1. triclinic C₄H₄Cl₂ in P-1, at 4.5 GPa: rVV10 average electron effective mass 0.79 m0
2. monoclinic InCd₂NaS₄ in Cm: MACE-MPA-0 (machine-learned potential) volume 26.9 A^3/atom